The (10-10) surface plane of Au1 In2 Pd1 (P-3m1, no. 164) (10.9 Å thin film) was studied in HSE06 hybrid DFT, where its near-Fermi-level density of states (DOS, window half-width ≈ 0.2 eV) equals 0.403 states/eV per atom.
The (11-20) surface plane of Ir2 Ni1 Ru3 (P3m1, no. 156) (5.4 Å thin film) was studied in GGA-PBEsol, where its near-Fermi-level density of states (DOS, window half-width ≈ 0.2 eV) equals 1.674 states/eV per atom.
Within r2SCAN meta-GGA, the (110) surface plane of Co4 Ni1 Ru1 (Amm2, no. 38) (4.3 Å thin film) is found to have a near-Fermi-level density of states (DOS, window half-width ≈ 0.2 eV) of 0.781 states/eV per atom, a spin polarisation of the electronic states near the Fermi level of -59.59 % and a largest single-site spin moment (m_max) of 2.165 Bohr magnetons.
Within GGA-PBEsol, the (001) surface of Ta4SiSe8 (F-43m) (5.2 Å film) is found to have a near-Fermi-level density of states (DOS, window half-width ≈ 0.2 eV) of 0.647 states/eV per atom.